Computed values

PBE gives Al3Ni2 (R-3m) (-1% uniaxial strain along [0001]) an average DOS within approximately ±0.2 eV of the Fermi level of 0.619 states/eV per atom, a strain energy of 0.652 meV atom⁻¹ and a stress along the uniaxial loading direction (positive for tension) of -1.803 GPa.

WC+SOC gives CoPtSi4 (P4/mmm) (on the lattice of CoNiSi4) an average DOS within approximately ±0.2 eV of the Fermi level of 0.178 states/eV per atom.

AM05 predicts that tetragonal Co2 Rh1 Ta1 (P4/mmm, tetragonal) (biaxial ε_∥ = -0.75%, (100) plane) has an average DOS within approximately ±0.2 eV of the Fermi level of 0.849 states/eV per atom and a mean Fermi speed of 3.058 10⁵ m/s.

SCAN gives orthorhombic Ge1 Ni2 Si1 (Pmm2, orthorhombic) (biaxial ε_∥ = +2%, (001) plane) an average DOS within approximately ±0.2 eV of the Fermi level of 0.293 states/eV per atom and a mean Fermi speed of 6.014 10⁵ m/s.